Calculated properties

Compound & Symmetry & Theory & Remark & Formation energy [eV/atom] & experimental value \\
\hline
CaAuAs & P-6m2 & MACE-MPA-0 (machine-learned potential) & - & -0.84 & - \\
ZrPdSi & P-62m & DFT (PBEsol) & - & -1.04 & - \\
Ti4P5 & I4/m & rVV10 & - & -0.87 & - \\
Au3AgCu2 & P4/mmm & HSE06 hybrid DFT & doubtful: it includes the strain energy of another functional's geometry & -0.08 & - \\
MgSiO3 post-perovskite & - & PBEsol+D3(BJ) & doubtful: it includes the strain energy of another functional's geometry & -2.86 & MgSiO3 (I): formation enthalpy -1548.9 kJ/mol (298.15 K, HF solution calorimetry) \\
Y2Ir6B & Fm-3m & r2SCAN meta-GGA & - & -0.71 & - \\
CsTlZn2Sb2 & P-3m1 & HSE06 hybrid DFT & - & -0.27 & - \\
Y2SnN & R-3m & r2SCAN meta-GGA & - & -1.34 & - \\